DFT results

Formula, Space group, Case, Theory, Calculated band gap [eV], experiment
β-PbO, -, -, DFT (LDA), 2.10, "band gap 2.7 eV (β-PbO massicot, orthorhombic)"
BaN3Cl, "P2_1/m, no. 11", -, RS-DDH, 6.56, -
Rb2PdF6, Fm-3m, "(111) surface, 14.8 Å film", DFT-HSE06, 4.77, -
V2CoPd, "P4/mmm, no. 123", -, DFT (LDA), 0.00, -